Computed values

[GGA-PBEsol] InAu2Bi (P-6m2), (11-20) face, thickness t = 4.4 Å (remark: doubtful): density of states within about 0.2 eV of the Fermi level = 0.691 states/eV per atom
[GGA-PBEsol] Li3Au (Fm-3m): density of states within about 0.2 eV of the Fermi level = 0.334 states/eV per atom, mean Fermi velocity = 7.114 10⁵ m/s
[r2SCAN+rVV10] TiNbC2 (R-3m), (10-10) face, thickness t = 3.6 Å: density of states within about 0.2 eV of the Fermi level = 0.353 states/eV per atom
[PBEsol+SOC] TaNb2C3 (I4/mmm), (001) face, thickness t = 20.2 Å: density of states within about 0.2 eV of the Fermi level = 0.329 states/eV per atom